DFT results

| Formula | Symmetry | Case | Theory | Remark | Electronic part of the relative permittivity (εel) | experiment |
|---|---|---|---|---|---|---|
| hexagonal BaMnO3 | P63mc, no. 186 | structure from r2SCAN with a Hubbard U correction | r2SCAN+U with independent particles and G0W0's gap | - | 4.55 | - |
| Ba2ZnSi2O7 | C2/c | - | HSE06+D3 | - | 2.91 | - |
| baryte (BaO4S) | - | - | DFT-LDA | - | 3.00 | - |
| KTaO3 | Pm-3m | on the r2SCAN structure | r2SCAN with independent particles and HSE06's gap | - | 4.45 | electronic permittivity 4.592 |
| orthorhombic perovskite NdO3Sc | - | - | B3LYP | - | 4.23 | - |
| Y-211 (BaCuO5Y2) | - | - | PBE+D3 | - | 6.31 | - |
| 7M-Ca2O7Ta2 | - | - | BLYP | - | 4.58 | - |
| dolomite C2CaMgO6 | - | - | BLYP | - | 2.71 | - |
| SrGa2O4 | P21/c | on the r2SCAN+D4 structure | r2SCAN meta-GGA | - | 3.18 | - |
| alpha-Bi2O5Se | Aem2, no. 39 | - | r2SCAN+D3 | - | 4.75 | - |
| copper metaborate B2CuO4 | - | geometry optimized with r2SCAN | HSE06 hybrid DFT | on the structure from r²SCAN | 3.15 | - |
| chalcopyrite P2SiZn | - | geometry optimized with r2SCAN | r2SCAN with independent particles and r2SCAN's gap | - | 9.77 | electronic permittivity 9.26 (in the basal plane, 300 K, infrared reflectivity) |
| beryllonite (BeNaO4P) | - | - | GGA-PBE | - | 2.52 | - |
| orthorhombic BaF4Mg | Cmc21, no. 36 | - | PBE0 | - | 2.15 | - |
| rhombohedral AlO3Pr | - | - | GGA-PBE | - | 4.62 | - |
| KI | Fm-3m | - | r2SCAN0 | - | 2.64 | electronic permittivity 2.68 (298 K) |